Computed values

Crystal; Space group; Case; lab value; Theory; Remark; Result
ordered AlTe0.75Se0.25At; P1; -; -; HSE06+D3; -; average volume per atom 39 Å3/atom
TiMo2TaSi4; Pmm2; -; -; HISS; -; B0 206 GPa
Ba2Cu2MnO2Se2; I4/mmm; -; -; LDA; doubtful: it includes the strain energy of another functional's geometry; formation enthalpy -1.5 eV/atom
L12 MnNi3; Pm-3m; -1% uniaxial strain along [110]; unstrained MnNi3 (Cu3Au(L1_2) type, ordered, Pm-3m): saturation moment per atom 1.1 μB (extrapolated to 0 K, highest reported value); MVS; -; net magnetic moment μ 1.4 μ_B/atom